First-principles data

compound & theory & remark & result \\
\hline
cubic Si(110) grown on tetragonal AgAlS$_{2}$(110) & r²SCAN+rVV10 with HSE06 band edges & this method missed its lab check & valence-band offset (Si minus AgAlS$_{2}$) 1.73 eV; conduction-band offset (Si minus AgAlS$_{2}$) -0.34 eV \\
Sc contact to In$_{2}$AsP(001) & r2SCAN & - & interfacial energy σ -2.65 J m⁻² \\
tetragonal CuGaSe$_{2}$(110) grown on tetragonal InGaP$_{2}$(112) [zincblende (110)], fit 2 & r²SCAN+rVV10 with HSE06 band edges & not checked against measurements & valence-band offset (CuGaSe$_{2}$ minus InGaP$_{2}$) 0.10 eV; conduction-band offset (CuGaSe$_{2}$ minus InGaP$_{2}$) -0.31 eV \\
Sr contact to AlSb(001) & r²SCAN with HSE06 band edges & this method failed a lab check: a barrier's change between two contacts on one III–V crystal; this method failed a lab check: a barrier's change between two nitrides or other such compounds on Si or Ge & electron barrier height 0.35 eV; hole barrier height 1.22 eV \\
K(110) bonded to ZrO2-ended BaZrO$_{3}$(001) (cubic perovskite type) & r²SCAN+rVV10 & - & metal–substrate distance 1.98 angstrom \\
GaN channel with an Al$_{0.5}$Ti$_{0.5}$O$_{1.27}$N$_{0.32}$ dielectric & dielectric-dependent PBE0 & a learned potential made the glass & calculated insulator bandgap E$_{g}$ 4.297 eV \\
Pbcm TlF(201) on P4mm BaTiO3(110) & r²SCAN+rVV10 with HSE06 band edges & - & valence-band offset (TlF minus BaTiO$_{3}$) -0.08 eV; conduction-band offset (TlF minus BaTiO$_{3}$) 0.13 eV \\
cubic KCl(100)/orthorhombic Mg$_{2}$SiO$_{4}$(010) junction & r²SCAN+rVV10 & - & work of separation (WoS) 0.87 J m⁻²; shortest nearest-neighbor distance across the interface 2.31 angstrom; interface dipole barrier -0.18 eV \\